Calculated properties

- Cd3ZnS4 [P3m1], neutral Cd vacancy (site 1 of 6), 48-atom cell: WC (remark: doubtful: the moment doesn't fit the electron count, so bands are partly filled on this k-mesh) theoretical largest spacing between adjacent energy levels near the Fermi level 1.086 eV, theoretical ε(lowest unoccupied) − ε(highest occupied) 0.000 eV
- Rb₃MgH₅ [I4/mcm], antimony atom occupying a magnesium lattice site (Sb_Mg), 1 out of 4: DD-r2SCANH theoretical largest spacing between adjacent energy levels near the Fermi level 3.171 eV, theoretical ε(lowest unoccupied) − ε(highest occupied) 3.171 eV, total magnetization of the cell 1 μB, max. atomic spin moment ms 0.254 μB